Simulation summary

r2SCAN with HSE06's shift run on non-crystalline Ga17As50Se33 (at.%) (remark: a learned potential made the glass) finished: n at 1550 nm = 3.302
r2SCAN with HSE06's shift run on non-crystalline (La2O3)0.57(Nb2O5)0.43 (remark: a learned potential made the glass) finished: computed Tauc gap = 4.72 eV, n at 633 nm = 2.093
r2SCAN with HSE06's shift run on non-crystalline (PbO)0.625(Bi2O3)0.25(BaO)0.125 (remark: a learned potential made the glass) finished: computed Tauc gap = 2.72 eV, n at 633 nm = 2.329
r2SCAN+rVV10 run on non-crystalline Ga24Ge14Se62 (at.%) (remark: a learned potential made the glass) finished: mass density (ρ) = 4.585 g/cc, modulus of elasticity in tension = 29.0 GPa, average coordination number = 2.98, average bond length d_avg = 2.422 angstrom, energy of formation ΔEf = -0.431 eV/atom
r2SCAN run on non-crystalline Ge32Te30S38 (at.%) (remark: a learned potential made the glass) finished: zero-frequency dielectric constant = 13.2
r2SCAN with HSE06's shift run on non-crystalline ZnO–In2O3 (71 mol% ZnO, 29 mol% In2O3) (remark: a learned potential made the glass) finished: n at 633 nm = 2.150
r2SCAN run on amorphous La50Hf40Pb5Te5 oxide (remark: a learned potential made the glass) finished: zero-frequency dielectric constant = 21.8
r2SCAN+rVV10 run on non-crystalline C (ρ = 2.554 g/cm³) (remark: a learned potential made the glass) finished: modulus of elasticity in tension = 405 GPa, average coordination number = 3.17, average bond length d_avg = 1.452 angstrom, energy of formation ΔEf = 0.567 eV/atom, p = 2.3 GPa